Calculated properties

* GaHgSbTe (space group R3m, #160): r²SCAN+rVV10 closest Ga–Te contact distance 2.64 Å, closest Ga–Sb contact distance 2.68 Å, closest Hg–Sb contact distance 2.73 Å